Calculated properties

Within r2SCAN, Si substituting for Co at the coincidence interface of B20 CoSi(001) with Ru(0001) (one antisite atom per 0.96 nm², matched at 5:15 surface cells, rotated by 11.6°, Ru strained by 2.5% and -1.4%) (remark: not checked against measurements; an idealized interface, with no sites tried inside the Ru; r2SCAN probably overstates its magnetism; the host has moments that may be an artifact; the interface was relaxed in a higher electronic state) is found to have a segregation energy from a substitutional site in bulk CoSi (negative if bound) (most stable site) of -2.37 eV.

Within PW6B95-D3(BJ)//ωB97X-D3(BJ), the gas-phase reaction of Si(CH3)3(N(CH3)2) with PH3 giving CH3N(CH3)Si(CH3)2PH2 and CH4 (remark: the same calculation in ωB97M-V missed its lab check on activation energies) is found to have an activation enthalpy at 298 K (from separated reactants, singlet path) of 252.2 kJ/mol.